| crystal | symmetry | functional | result |
|---|---|---|---|
| Cd₂Cr₃IrS₈ (cadmium chromium iridium sulfide) | Pmma | DFT (r2SCAN) | calculated density 5.09 g/cm3; energy above the convex hull of competing phases 7 meV per atom; energy of cohesion 4.00 eV atom⁻¹ |
| AcSb | Fm-3m | r2SCAN+rVV10 | formation enthalpy -1.50 eV atom⁻¹ |